[ωB97X-D3(BJ)] gaseous P2⁻, doublet, anion of: diphosphorus: net charge on each P atom from Hirshfeld population analysis = -0.50 e, spin population (Hirshfeld) of each phosphorus atom = 0.50